Computed values

rhombohedral Pd3CuO6 (#146) by r2SCAN → unit-cell parameter a 5.169 angstrom, unit cell dimension c 14.05 angstrom
tetragonal K2O (#136) by HSE06 → unit-cell parameter a 6.091 angstrom, unit cell dimension c 4.196 angstrom, calculated density 2.010 g/cm³, ⟨d_NN⟩ 2.656 angstrom, K–neighbour distance averaged over the 3 closest atoms 2.663 angstrom [lab value: K2O (cubic, Fm-3m): density = 2.32 g/cm³ (298 K)]
triclinic Ti4Nb2Mo (#2) by r2SCAN → unit-cell parameter a 2.860 angstrom, unit cell dimension b 6.951 angstrom, unit cell dimension c 7.000 angstrom, calculated density 6.569 g/cm³, ⟨d_NN⟩ 2.672 angstrom, shortest interatomic distance 2.618 angstrom
NaBiF6 (R-3), Mg substituting for Na, 1 in 4 by r2SCAN → unit-cell parameter a 5.282 angstrom, unit cell dimension c 15.02 angstrom, doped-site bond distance d_avg, averaged over the 6 nearest neighbours 2.016 angstrom, ΔV_atom/V_atom -3.286 %